DFT results

transition-state theory on r2SCAN+rVV10 gives one N2 molecule in amorphous Al3O3N (at one cell's bottleneck, in a ring of 6 Al, 1 N and 5 O atoms, centred 0.91 Å from the nearest atom of the undisturbed glass, closest contact N to Al 2.17 Å) (remark: not checked against measurements; a learned potential made the glass; bonds of the glass change; for the intact gas, which may also react with the glass; uncertain by an order of magnitude or more; a real film may be far more permeable) a log10 of the permeability in mol/(m s Pa) (that cell's, dilute gas, 25 °C) of -99.9, a log10 of the permeability in mol/(m s Pa) (that cell's, dilute gas, 200 °C) of -68.8 and a log10 of the permeability in mol/(m s Pa) (that cell's, dilute gas, 400 °C) of -53.0. transition-state theory on PBE0-D3(BJ) on r2SCAN+rVV10 geometries predicts that one CO2 molecule in GeSe2 (amorphous) (remark: not checked against measurements; a learned potential made the glass; uncertain by an order of magnitude or more; a real film may be far more permeable; in some cells counted from a lower form of the glass, or the top is approximate, as no saddle converged) has a log10 of the permeability in mol/(m s Pa) (dilute gas, 200 °C, median over 5 cells) of -19.7 and a log10 of the permeability in mol/(m s Pa) (dilute gas, 400 °C, median over 5 cells) of -18.3. transition-state theory on r2SCAN+rVV10 predicts that one Ar atom in InGaZnO4 (amorphous) (at one cell's bottleneck, in a ring of 1 Ga, 2 In, 2 Zn and 5 O atoms, centred 1.79 Å from the nearest atom of the undisturbed glass, closest contact Ar to In 2.54 Å) (remark: not checked against measurements; a learned potential made the glass; bonds of the glass change; one of the path's saddles is unconfirmed, so the barrier may be too low; a lower path may be missing; uncertain by an order of magnitude or more; a real film may be far more permeable) has a log10 of the permeability in mol/(m s Pa) (that cell's, dilute gas, 25 °C) of -84.1, a log10 of the permeability in mol/(m s Pa) (that cell's, dilute gas, 200 °C) of -58.3 and a log10 of the permeability in mol/(m s Pa) (that cell's, dilute gas, 400 °C) of -45.2. transition-state theory on r2SCAN on r2SCAN+rVV10 geometries gives one H2 molecule in amorphous Y2O3 (remark: not checked against measurements; a learned potential made the glass; for the intact gas, which may also react with the glass; uncertain by an order of magnitude or more; a real film may be far more permeable; in some cells counted from a lower form of the glass, or a lower path may be missing) a log10 of the permeability in mol/(m s Pa) (dilute gas, 25 °C, median over 5 cells) of -43.5, a log10 of the permeability in mol/(m s Pa) (dilute gas, 200 °C, median over 5 cells) of -32.5 and a log10 of the permeability in mol/(m s Pa) (dilute gas, 400 °C, median over 5 cells) of -27.0. transition-state theory on r2SCAN+rVV10 gives one H2O molecule in a-SiO_x with x = 1.75 (simulation cell: Si40O70) (at one cell's bottleneck, in a ring of 10 Si and 9 O atoms, centred 2.03 Å from the nearest atom of the undisturbed glass, closest contact H to O 1.68 Å) (remark: not checked against measurements; the glass is a bond-switching model; may hold only below about 10^3 Pa; uncertain by an order of magnitude or more; a real film may be far more permeable) a log10 of the permeability in mol/(m s Pa) (that cell's, dilute gas, 25 °C) of -21.4. transition-state theory on PBE0-D3(BJ) on r2SCAN+rVV10 geometries predicts that one H2O molecule in Hf2Si2O5N2 (amorphous) (remark: not checked against measurements; a learned potential made the glass; for the intact gas, which may also react with the glass; may be too low, as a cell with no path isn't counted; uncertain by an order of magnitude or more; a real film may be far more permeable; in some cells the gas reacts beyond the saddle, or a lower path may be missing) has a log10 of the permeability in mol/(m s Pa) (dilute gas, 200 °C, median over 4 cells) of -37.4, a log10 of the permeability in mol/(m s Pa) (dilute gas, 400 °C, median over 4 cells) of -31.2 and a log10 of the permeability in mol/(m s Pa) (dilute gas, 900 °C, median over 4 cells) of -24.7. transition-state theory on PBE0-D3(BJ) on r2SCAN+rVV10 geometries gives one Ne atom in MgAl2O4 (amorphous) (remark: not checked against measurements; a learned potential made the glass; uncertain by an order of magnitude or more; a real film may be far more permeable) a log10 of the permeability in mol/(m s Pa) (dilute gas, 25 °C, median over 5 cells) of -57.9, a log10 of the permeability in mol/(m s Pa) (dilute gas, 200 °C, median over 5 cells) of -41.7 and a log10 of the permeability in mol/(m s Pa) (dilute gas, 400 °C, median over 5 cells) of -33.6. transition-state theory on PBE0-D3(BJ) on r2SCAN+rVV10 geometries predicts that one He atom in WO3 (amorphous) (remark: not checked against measurements; a learned potential made the glass; its cells are open ones, with large voids; may be far too high, as there is hardly a barrier; uncertain by an order of magnitude or more; a real film may be far more permeable; in some cells the top is approximate, as no saddle converged, or the barrier is only a lower bound for its path, or a lower path may be missing) has a log10 of the permeability in mol/(m s Pa) (dilute gas, 25 °C, median over 3 cells) of -11.7, a log10 of the permeability in mol/(m s Pa) (dilute gas, 200 °C, median over 3 cells) of -11.8 and a log10 of the permeability in mol/(m s Pa) (dilute gas, 400 °C, median over 3 cells) of -11.7. transition-state theory on rev-vdW-DF2 on r2SCAN+rVV10 geometries predicts that one CO2 molecule in TiSi2O6 (amorphous) (remark: not checked against measurements; a learned potential made the glass; for the intact gas, which may also react with the glass; uncertain by an order of magnitude or more; a real film may be far more permeable; in some cells counted from a lower form of the glass) has a log10 of the permeability in mol/(m s Pa) (dilute gas, 200 °C, median over 5 cells) of -28.5, a log10 of the permeability in mol/(m s Pa) (dilute gas, 400 °C, median over 5 cells) of -24.8 and a log10 of the permeability in mol/(m s Pa) (dilute gas, 900 °C, median over 5 cells) of -20.9. transition-state theory on r2SCAN+rVV10 predicts that one N2 molecule in Ga2O3 (amorphous) (at one cell's bottleneck, in a ring of 6 Ga and 6 O atoms, centred 1.78 Å from the nearest atom of the undisturbed glass, closest contact N to O 2.30 Å) (remark: not checked against measurements; a learned potential made the glass; bonds of the glass change; for the intact gas, which may also react with the glass; one of the path's saddles is unconfirmed, so the barrier may be too low; a lower path may be missing; uncertain by an order of magnitude or more; a real film may be far more permeable) has a log10 of the permeability in mol/(m s Pa) (that cell's, dilute gas, 25 °C) of -84.6, a log10 of the permeability in mol/(m s Pa) (that cell's, dilute gas, 200 °C) of -59.0 and a log10 of the permeability in mol/(m s Pa) (that cell's, dilute gas, 400 °C) of -46.1. transition-state theory on r2SCAN+rVV10 predicts that one triplet O2 molecule in CaMgSi2O6 (amorphous) (at one cell's bottleneck, in a ring of 2 Ca, 4 Si and 6 O atoms, centred 1.47 Å from the nearest atom of the undisturbed glass, closest contact O to O 2.34 Å) (remark: not checked against measurements; a learned potential made the glass; bonds of the glass change; the search can miss sites where the gas takes an electron or reacts; uncertain by an order of magnitude or more; a real film may be far more permeable) has a log10 of the permeability in mol/(m s Pa) (that cell's, dilute gas, 25 °C) of -41.6, a log10 of the permeability in mol/(m s Pa) (that cell's, dilute gas, 200 °C) of -31.9, a log10 of the permeability in mol/(m s Pa) (that cell's, dilute gas, 400 °C) of -26.9 and a log10 of the permeability in mol/(m s Pa) (that cell's, dilute gas, 900 °C) of -21.7. transition-state theory on r2SCAN+rVV10 gives one H2O molecule in Na2Si2O5 (amorphous) (at one cell's bottleneck, in a ring of 4 Na, 2 Si and 6 O atoms, centred 1.94 Å from the nearest atom of the undisturbed glass, closest contact H to O 1.48 Å) (remark: not checked against measurements; a learned potential made the glass; bonds of the glass change; may hold only below about 10^-8 Pa; for the intact gas, which may also react with the glass; one of the path's saddles is unconfirmed, so the barrier may be too low; a lower path may be missing; uncertain by an order of magnitude or more; a real film may be far more permeable) a log10 of the permeability in mol/(m s Pa) (that cell's, dilute gas, 25 °C) of -20.0. transition-state theory on rev-vdW-DF2 on r2SCAN+rVV10 geometries gives one NO molecule in As2Se3 (amorphous) (remark: not checked against measurements; a learned potential made the glass; the search can miss sites where the gas takes an electron or reacts; uncertain by an order of magnitude or more; a real film may be far more permeable; in some cells a lower path may be missing, or what the saddle joins is unconfirmed, or the gas is partly an ion, which semilocal DFT favours, or the gas only turns or shifts at the saddle, or the barrier is only a lower bound for its path) a log10 of the permeability in mol/(m s Pa) (dilute gas, 25 °C, median over 5 cells) of -22.5, a log10 of the permeability in mol/(m s Pa) (dilute gas, 200 °C, median over 5 cells) of -19.9 and a log10 of the permeability in mol/(m s Pa) (dilute gas, 400 °C, median over 5 cells) of -18.6. transition-state theory on r2SCAN on r2SCAN+rVV10 geometries predicts that one He atom in La2Si2O7 (amorphous) (remark: not checked against measurements; a learned potential made the glass; uncertain by an order of magnitude or more; a real film may be far more permeable) has a log10 of the permeability in mol/(m s Pa) (dilute gas, 25 °C, median over 5 cells) of -30.2, a log10 of the permeability in mol/(m s Pa) (dilute gas, 200 °C, median over 5 cells) of -24.0, a log10 of the permeability in mol/(m s Pa) (dilute gas, 400 °C, median over 5 cells) of -20.8 and a log10 of the permeability in mol/(m s Pa) (dilute gas, 900 °C, median over 5 cells) of -17.6. transition-state theory on r2SCAN+rVV10 gives one He atom in Sc2O3 (amorphous) (at one cell's bottleneck, in a ring of 5 Sc and 5 O atoms, centred 1.62 Å from the nearest atom of the undisturbed glass, closest contact He to O 2.03 Å) (remark: not checked against measurements; a learned potential made the glass; bonds of the glass change; uncertain by an order of magnitude or more; a real film may be far more permeable) a log10 of the permeability in mol/(m s Pa) (that cell's, dilute gas, 25 °C) of -43.2, a log10 of the permeability in mol/(m s Pa) (that cell's, dilute gas, 200 °C) of -32.2 and a log10 of the permeability in mol/(m s Pa) (that cell's, dilute gas, 400 °C) of -26.7. transition-state theory on r2SCAN+rVV10 gives one HF molecule in a-SiO_x with x = 1.5 (simulation cell: Si44O66) (at one cell's bottleneck, in a ring of 8 Si and 7 O atoms, centred 1.81 Å from the nearest atom of the undisturbed glass, closest contact H to O 1.68 Å) (remark: not checked against measurements; the glass is a bond-switching model; may hold only below about 10^2 Pa; uncertain by an order of magnitude or more; a real film may be far more permeable) a log10 of the permeability in mol/(m s Pa) (that cell's, dilute gas, 25 °C) of -23.1. transition-state theory on r2SCAN on r2SCAN+rVV10 geometries predicts that one Ar atom in amorphous Y2Si2O7 (remark: not checked against measurements; a learned potential made the glass; uncertain by an order of magnitude or more; a real film may be far more permeable; in some cells one of the path's saddles is unconfirmed, so the barrier may be too low, or a lower path may be missing) has a log10 of the permeability in mol/(m s Pa) (dilute gas, 25 °C, median over 5 cells) of -83.4, a log10 of the permeability in mol/(m s Pa) (dilute gas, 200 °C, median over 5 cells) of -57.8, a log10 of the permeability in mol/(m s Pa) (dilute gas, 400 °C, median over 5 cells) of -44.9 and a log10 of the permeability in mol/(m s Pa) (dilute gas, 900 °C, median over 5 cells) of -31.8.